{"formula": "otherwise Cl-covered Si(001)-2×1 with rebonded SB steps", "case": "reaction H* + H* → H2(g) (recombinative desorption) at two neighbouring rebonded atoms at a step's foot (Ge-H and Ge-H), 4.73 nm² cell", "xc": "r²SCAN+rVV10", "ZPE contribution to the activation energy [eV]": -0.08}
{"formula": "gaseous W(SiH3O)2Cl2", "xc": "ωB97M-V//ωB97X-D3(BJ)", "remark": "strong spin-orbit coupling is left out", "E_S − E_T [kJ mol⁻¹]": 5.9}